AlIn2NaCl6 in P-3m1; r2SCAN+rVV10; field gradient Vzz (Cl): 7.70 ×10²¹ V/m²; field gradient's asymmetry (Cl): 0.41; quadrupole coupling size (Cl): 15.2 MHz; highest NQR line (Cl): 7.81 MHz
SnNi2Zr2 in P42/mnm; r²SCAN; field gradient Vzz (Ni): -2.46 ×10²¹ V/m²; field gradient's asymmetry (Ni): 0.01; quadrupole coupling size (Ni): 9.63 MHz; highest NQR line (Ni): 4.81 MHz; field gradient Vzz (Sn): 11.8 ×10²¹ V/m²; field gradient's asymmetry (Sn): 0.00
La14YSn in P4/mmm; r²SCAN; field gradient Vzz (Sn): -0.90 ×10²¹ V/m²; field gradient's asymmetry (Sn): 0.00
Ir2NiTa in P4/mmm; r²SCAN; field gradient Vzz (Ta): -7.46 ×10²¹ V/m²; field gradient's asymmetry (Ta): 0.00; quadrupole coupling size (Ta): 572 MHz; highest NQR line (Ta): 123 MHz; field gradient Vzz (Ni): 0.09 ×10²¹ V/m²; field gradient's asymmetry (Ni): 0.00
Mg2NF in I41/amd; r²SCAN; field gradient Vzz (Mg): -3.45 ×10²¹ V/m²; field gradient's asymmetry (Mg): 0.65; quadrupole coupling size (Mg): 16.6 MHz; highest NQR line (Mg): 4.65 MHz; field gradient Vzz (N): -0.023 ×10²¹ V/m²; field gradient's asymmetry (N): 0.00
BaAg2SiTe3Se in Cm; r2SCAN+rVV10; field gradient Vzz (Ag): 9.54 ×10²¹ V/m²; field gradient's asymmetry (Ag): 0.15; field gradient Vzz (Ba): 1.82 ×10²¹ V/m²; field gradient's asymmetry (Ba): 0.69; quadrupole coupling size (Ba): 10.4 MHz; highest NQR line (Ba): 5.58 MHz
ZrSrSi3O9 in P-6c2; r²SCAN; field gradient Vzz (Sr): 6.68 ×10²¹ V/m²; field gradient's asymmetry (Sr): 0.00; quadrupole coupling size (Sr): 49.3 MHz; highest NQR line (Sr): 8.21 MHz; field gradient Vzz (Zr): 0.82 ×10²¹ V/m²; field gradient's asymmetry (Zr): 0.00
Nb3Y2Si4 in P21/c; r²SCAN; field gradient Vzz (Y): 3.26 ×10²¹ V/m²; field gradient's asymmetry (Y): 0.93
Ta5Mo in C2/m; r²SCAN; field gradient Vzz (Mo): 1.98 ×10²¹ V/m²; field gradient's asymmetry (Mo): 0.17; quadrupole coupling size (Mo): 1.05 MHz; highest NQR line (Mo): 0.314 MHz
NbScCd2O6 in P21/c; r²SCAN; field gradient Vzz (Nb): 3.20 ×10²¹ V/m²; field gradient's asymmetry (Nb): 0.40; quadrupole coupling size (Nb): 24.7 MHz; highest NQR line (Nb): 4.07 MHz
Pd2Y2Ge3 in Cmcm; r²SCAN; field gradient Vzz (Pd): -2.17 ×10²¹ V/m²; field gradient's asymmetry (Pd): 0.16; quadrupole coupling size (Pd): 34.6 MHz; highest NQR line (Pd): 10.3 MHz
cubic Laves phase Co2Y in Fd-3m; r²SCAN; field gradient Vzz (Y): 0.00 ×10²¹ V/m²; field gradient Vzz (Co): -3.27 ×10²¹ V/m²; field gradient's asymmetry (Co): 0.00; quadrupole coupling size (Co): 33.2 MHz; highest NQR line (Co): 7.11 MHz